Calculated properties

| compound | symmetry | system | method | result |
|---|---|---|---|---|
| Ti3Au2N2 | No. 164 | - | r2SCAN meta-GGA | density 10.43 g cm⁻³; ΔE vs. competing phases 81 meV per atom; atomisation energy per atom 5.59 eV per atom; N(E_F) 0.49 per eV per atom |
| BaSrIrTaO6 | No. 216 | - | r2SCAN meta-GGA | density 8.83 g cm⁻³; atomisation energy per atom 6.26 eV per atom |
| Ti7Al13 | No. 123 | - | r2SCAN meta-GGA | density 3.58 g cm⁻³; ΔE vs. competing phases 95 meV per atom; atomisation energy per atom 4.35 eV per atom; N(E_F) 0.45 per eV per atom |
| TiTaIr2 | P4/mmm | - | r2SCAN meta-GGA | density 16.51 g cm⁻³; ΔE vs. competing phases 60 meV per atom; atomisation energy per atom 7.48 eV per atom; N(E_F) 0.75 per eV per atom |
| CsInSn3Se2S6 | No. 164 | - | r2SCAN+rVV10 | density 3.90 g cm⁻³; ΔE vs. competing phases 14 meV per atom; atomisation energy per atom 3.59 eV per atom |
| Ta2Pt | No. 129 | - | r2SCAN meta-GGA | density 17.97 g cm⁻³; ΔE vs. competing phases 66 meV per atom; atomisation energy per atom 7.67 eV per atom; N(E_F) 0.78 per eV per atom |
| CaBe2As2 | No. 139 | - | r2SCAN+rVV10 | density 4.02 g cm⁻³; ΔE vs. competing phases 83 meV per atom; atomisation energy per atom 3.91 eV per atom |
| Mo10As7 | No. 1 | non-spin-polarized | r2SCAN meta-GGA | density 8.31 g cm⁻³; atomisation energy per atom 4.64 eV per atom; N(E_F) 0.561 per eV per atom |
| dimolybdenum phosphide (Mo2P) | No. 58 | - | r2SCAN meta-GGA | density 8.56 g cm⁻³; ΔE vs. competing phases 60 meV per atom; atomisation energy per atom 5.30 eV per atom; N(E_F) 0.50 per eV per atom |
| Heusler Co2NbAl | - | - | r2SCAN meta-GGA | density 7.55 g cm⁻³; ΔE vs. competing phases -123 meV per atom; atomisation energy per atom 5.33 eV per atom; N(E_F) 0.20 per eV per atom |
| YZn12 | No. 139 | - | r2SCAN meta-GGA | density 7.40 g cm⁻³; ΔE vs. competing phases 0 meV per atom; atomisation energy per atom 1.89 eV per atom; N(E_F) 0.18 per eV per atom |
| Cs4NbAlAs4 | No. 23 | - | r2SCAN+rVV10 | density 4.36 g cm⁻³; ΔE vs. competing phases -12 meV per atom; atomisation energy per atom 3.31 eV per atom |
| PdCd4 | No. 87 | - | r2SCAN+rVV10 | density 9.91 g cm⁻³; ΔE vs. competing phases 30 meV per atom; atomisation energy per atom 2.16 eV per atom; N(E_F) 0.24 per eV per atom |
| Na3Ta8N12 | No. 162 | - | r2SCAN meta-GGA | density 10.65 g cm⁻³; ΔE vs. competing phases 113 meV per atom; atomisation energy per atom 6.51 eV per atom; N(E_F) 0.33 per eV per atom |
| LiCuO2 | No. 12 | - | r2SCAN meta-GGA | density 4.58 g cm⁻³; ΔE vs. competing phases 26 meV per atom; atomisation energy per atom 4.04 eV per atom |
| Sr2PtGeO6 | Fm-3m | - | r2SCAN meta-GGA | density 7.60 g cm⁻³; ΔE vs. competing phases 131 meV per atom; atomisation energy per atom 4.99 eV per atom; N(E_F) 0.12 per eV per atom |
| CsGaSb4Si2S12 | No. 112 | - | r2SCAN meta-GGA | density 3.54 g cm⁻³; ΔE vs. competing phases 19 meV per atom; atomisation energy per atom 3.55 eV per atom |
| hafnium pyroarsenate (HfAs2O7) | No. 5 | - | r2SCAN meta-GGA | density 5.19 g cm⁻³; atomisation energy per atom 5.27 eV per atom |
| copper(II) chromate (CuCrO4) | No. 63 | - | r2SCAN+U | density 4.28 g cm⁻³; ΔE vs. competing phases 11 meV per atom |
| GeB39P40 | No. 81 | - | r2SCAN+rVV10 | density 3.05 g cm⁻³; ΔE vs. competing phases 28 meV per atom; atomisation energy per atom 5.35 eV per atom; N(E_F) 0.07 per eV per atom |
| CsSc6Te8 | No. 147 | - | r2SCAN meta-GGA | density 5.14 g cm⁻³; ΔE vs. competing phases 1 meV per atom; atomisation energy per atom 4.31 eV per atom; N(E_F) 0.48 per eV per atom |
| Mn4FeGa | No. 12 | - | r2SCAN meta-GGA | density 7.17 g cm⁻³; ΔE vs. competing phases 4 meV per atom; atomisation energy per atom 3.51 eV per atom; N(E_F) 0.40 per eV per atom |
| VB2O4 | No. 15 | - | r2SCAN+U | density 4.04 g cm⁻³; ΔE vs. competing phases -21 meV per atom |
| strontium nitride fluoride (Sr2NF) | No. 166 | - | r2SCAN meta-GGA | density 4.59 g cm⁻³; ΔE vs. competing phases -56 meV per atom; atomisation energy per atom 4.39 eV per atom |
| ThCu2As2 | No. 164 | - | r2SCAN meta-GGA | density 8.55 g cm⁻³; ΔE vs. competing phases 18 meV per atom; atomisation energy per atom 4.64 eV per atom |
| GdHf3Ti7AsO24 | P1 | - | r2SCAN meta-GGA | density 5.93 g cm⁻³; ΔE vs. competing phases 47 meV per atom; atomisation energy per atom 6.79 eV per atom |
| Ta2GaN | P63/mmc | - | r2SCAN meta-GGA | density 13.60 g cm⁻³; ΔE vs. competing phases 131 meV per atom; atomisation energy per atom 6.56 eV per atom; N(E_F) 0.30 per eV per atom |
| Re5Ge3 | No. 140 | - | r2SCAN meta-GGA | density 16.30 g cm⁻³; atomisation energy per atom 5.79 eV per atom; N(E_F) 0.687 per eV per atom |
| GdAg8Hg15CdGa7S32 | No. 1 | - | r2SCAN meta-GGA | density 6.10 g cm⁻³; ΔE vs. competing phases 35 meV per atom; atomisation energy per atom 2.81 eV per atom |
| LiHfAl2 | No. 225 | - | DFT (PBEsol) | density 5.79 g cm⁻³; ΔE vs. competing phases 232 meV per atom; N(E_F) 0.66 per eV per atom |
| Pd2PtAs6 | No. 61 | non-spin-polarized | r2SCAN+rVV10 | density 8.79 g cm⁻³; atomisation energy per atom 4.15 eV per atom; N(E_F) 0.039 per eV per atom |
| Zr2CoAl3 | No. 194 | - | r2SCAN meta-GGA | density 5.37 g cm⁻³; ΔE vs. competing phases 3 meV per atom; atomisation energy per atom 5.04 eV per atom; N(E_F) 0.41 per eV per atom |